{"compound": "Pt₆CuAl", "space_group": "P4/mmm", "method": "r2SCAN meta-GGA", "400–700 nm absorption cross section per volume of a sphere in water in the small-particle limit [μm²/μm³]": 14, "700–1350 nm absorption cross section per volume of a sphere in water in the small-particle limit [μm²/μm³]": 3.8}
{"compound": "Cu₃Au₄Ga", "space_group": "Pmma", "method": "r2SCAN meta-GGA", "free-carrier plasma energy without interband screening [eV]": 7.33, "smallest eigenvalue of the unscreened plasma frequency tensor [eV]": 7.00, "plasmonic quality factor −ε1/ε2 at 633 nm": 1.8, "solar absorptance of an opaque sample [%]": 22, "visible light transmittance of a 10 nm film [%]": 41, "energy width ΔE of the hyperbolic window [eV]": 0.00}
{"compound": "LaYF₆", "space_group": "P4₂/m", "method": "r2SCAN shifted to the HSE06 gap", "direct optical absorption onset E_onset at 1 μm⁻¹ [eV]": 9.45, "calculated E_onset − Eg [eV]": 0.10, "direct optical absorption onset E_onset at 10 μm⁻¹ [eV]": 9.69, "optical absorption coefficient for vertical transitions at a wavelength of 589 nm [per μm]": 0.00, "limiting efficiency of a 0.5-micrometre-thick solar cell based on the direct absorption spectrum [%]": 0.0}
{"compound": "K₃NaBe₂F₈", "space_group": "P-3m1", "method": "r2SCAN meta-GGA", "splitting of the top two valence bands [eV]": 0.00}
{"compound": "Ba2Au3Bi", "space_group": "Fmmm", "method": "r2SCAN meta-GGA", "⟨q_Bader⟩(Ba) [e]": 1.38, "⟨q_Bader⟩(Au) [e]": -0.72, "⟨q_Bader⟩(Bi) [e]": -0.59}
{"compound": "V₂FeRh", "space_group": "Pmma", "method": "r2SCAN meta-GGA", "electric field gradient Vzz at Fe [×10²¹ V/m²]": 1.26, "iron electric field gradient (EFG) asymmetry parameter": 0.44, "electric field gradient Vzz at Rh [×10²¹ V/m²]": 2.97, "rhodium electric field gradient (EFG) asymmetry parameter": 0.27}
{"compound": "Mn2WGa", "space_group": "Fm-3m", "method": "r2SCAN meta-GGA", "ε2^inter(3 eV)": 20, "ε2^inter(5 eV)": 14}
{"compound": "CdPuF₅", "space_group": "C2/c", "method": "r2SCAN meta-GGA", "cell volume per atom [A^3/atom]": 18.1}
{"compound": "Zr₂MoRu", "space_group": "P4/mmm", "method": "r2SCAN meta-GGA", "zirconium 4d occupation number per atom": 3.0, "band center ε_4d − EF of occupied Zr states [eV]": -2.03, "molybdenum 4d occupation number per atom": 5.4, "band center ε_4d − EF of occupied Mo states [eV]": -1.50, "ruthenium 4d occupation number per atom": 7.4, "band center ε_4d − EF of occupied Ru states [eV]": -2.31}
{"compound": "Ta4ZnB", "space_group": "P4/mcc", "method": "r2SCAN meta-GGA", "calculated band gap including spin-orbit coupling [eV]": 0.00}
{"compound": "La₃BSe₆", "space_group": "Cmc2₁", "method": "r2SCAN+rVV10", "cell volume per atom [A^3/atom]": 27.7}
{"compound": "Sc₃Ta₂WC₆", "space_group": "C2/m", "method": "r2SCAN meta-GGA", "elastic stiffness C46 [GPa]": 18.1}
{"compound": "Ba₂PbTeO₆", "space_group": "C2/m", "method": "r2SCAN meta-GGA", "tellurium 5s occupation number per atom": 0.7, "Te 5s-band center vs. VBM (occupied states) [eV]": -9.74, "tellurium 5p occupation number per atom": 1.3, "Te 5p-band center vs. VBM (occupied states) [eV]": -5.54, "oxygen 2p occupation number per atom": 5.2, "O 2p-band center vs. VBM (occupied states) [eV]": -2.67}
{"compound": "Rb₃Ce₂USe₆", "space_group": "C2/m", "method": "r2SCAN+rVV10", "magnitude of the spin contribution to the cerium magnetic moment in the presence of SOC [μ_B]": 1.04, "magnitude of the spin contribution to the uranium magnetic moment in the presence of SOC [μ_B]": 2.51, "total spin magnetization with SOC [μB per formula unit]": 4.87}
{"compound": "Zn₃BeTe₄", "space_group": "P-43m", "method": "r2SCAN+rVV10", "cell volume per atom [A^3/atom]": 26.6}
{"compound": "NiTiSnS₃", "space_group": "P2₁/m", "method": "r2SCAN meta-GGA", "Ti quadrupolar coupling magnitude [MHz]": 11.3, "highest-frequency Ti NQR line [MHz]": 2.40, "electric field gradient Vzz at Sn [×10²¹ V/m²]": -13.1, "tin electric field gradient (EFG) asymmetry parameter": 0.54}
{"compound": "KNaCe₂S₄", "space_group": "Imma", "method": "r2SCAN+rVV10", "separation of the two highest valence bands in the VBM spin channel [eV]": 0.00, "absolute energy difference between the majority- and minority-spin VBMs [eV]": 2.21}
{"compound": "Ca3Sn2N2", "space_group": "P21/m", "method": "r2SCAN meta-GGA", "intensity reflection coefficient at 450 nm [%]": 34, "intensity reflection coefficient at 550 nm [%]": 36, "intensity reflection coefficient at 633 nm [%]": 35, "intensity reflection coefficient at 650 nm [%]": 34}
{"compound": "PtZnSn", "space_group": "Pnma", "method": "r2SCAN meta-GGA", "platinum 5d occupation number per atom": 9.2, "band center ε_5d − EF of occupied Pt states [eV]": -3.76, "zinc 3d occupation number per atom": 10, "band center ε_3d − EF of occupied Zn states [eV]": -7.34, "tin 5s occupation number per atom": 1.5, "band center ε_5s − EF of occupied Sn states [eV]": -7.73}
{"compound": "C₅H₇NO₅S", "space_group": "P2₁/c", "method": "r2SCAN+rVV10", "nitrogen 2p occupation number per atom": 3.3, "N 2p-band center vs. VBM (occupied states) [eV]": -6.06, "sulfur 3p occupation number per atom": 1.4, "S 3p-band center vs. VBM (occupied states) [eV]": -6.75}
{"compound": "La₂FeRhSi₂", "space_group": "P-4m2", "method": "r2SCAN meta-GGA", "density ρ [g/cm3]": 6.48}
{"compound": "KAs₄O₆(N₃)", "space_group": "P6/mmm", "method": "r2SCAN meta-GGA", "hole effective mass mh* in the (001) plane [m_0]": 1.9, "c-axis hole mass mh,c [m_0]": 9.2}
{"compound": "NaBa₃O₂", "space_group": "Cmcm", "method": "r2SCAN+rVV10", "cell volume per atom [A^3/atom]": 42.3}
{"compound": "YPtZn₃", "space_group": "P2₁/m", "method": "r2SCAN meta-GGA", "free-carrier plasma energy without interband screening [eV]": 4.59, "smallest eigenvalue of the unscreened plasma frequency tensor [eV]": 3.95, "energy of the lowest plasmon mode [eV]": 12.94, "plasmonic quality factor −ε1/ε2 at 633 nm": 0.37, "solar absorptance of an opaque sample [%]": 34, "visible light transmittance of a 10 nm film [%]": 24}